Calculated properties

## Ca2RuAlO6 (Fm-3m)
LDA results
remark: not the ground state; doubtful
volume: 10 Å3/atom